First-principles data

2-atom Ta nanocluster on the Si(100)-(2×1) surface whose dimer atoms are each terminated by one H, most stable isomer identified, with any surface reaction / rev-vdW-DF2 (remark: the same calculation in r2SCAN+rVV10 missed its lab check; an atom lies within the surface; includes the cost of raising sunken adatoms to the surface; it reacts with the surface, and a lower structure may well be missing) / binding energy per atom relative to isolated adatoms (positive = bound) 0.78 eV
SiO2(101)-supported Pd_2 (α-cristobalite phase, 2.4 –OSiMe3 and 2.4 –OH per nm² of surface), lowest total energy among the structures sampled, no cluster-surface reaction / r²SCAN+rVV10 (remark: this method missed its lab check; may include a change of the surface itself; an atom lies within the surface; rests on an intact structure that is metastable against reacting with the surface) / binding energy per atom relative to isolated adatoms (positive = bound) 0.14 eV / dissociation energy for loss of one atom as an isolated adatom 0.28 eV / average binding energy per atom of the supported cluster, free-atom reference (positive = bound) 2.02 eV
adsorbed iron cluster of 4 atoms on clean GaN(10-10), lowest total energy among the structures sampled, no cluster-surface reaction / HSE06+D3(BJ)//r²SCAN+rVV10 (remark: the same calculation in r2SCAN+rVV10 missed its lab check; the intact adatom is only metastable; rests on an intact structure that is metastable against reacting with the surface; the flat form isn't level) / binding energy per atom relative to isolated adatoms (positive = bound) 0.26 eV
a 4-atom Mg cluster on hydroxylated α-Al2O3(0001), with 15.3 bridging OH per nm², lowest form found, unreacted with the surface / rev-vdW-DF2 (remark: the same calculation in r2SCAN+rVV10 missed its lab check; may include a change of the surface itself) / binding energy per atom relative to isolated adatoms (positive = bound) 0.24 eV / dissociation energy for loss of one atom as an isolated adatom 0.46 eV / formation energy per metal atom (reference: bulk metal) 0.72 eV / average binding energy per atom of the supported cluster, free-atom reference (positive = bound) 0.65 eV / fragmentation energy into adsorbed clusters of 2 and 2 atoms 1.16 eV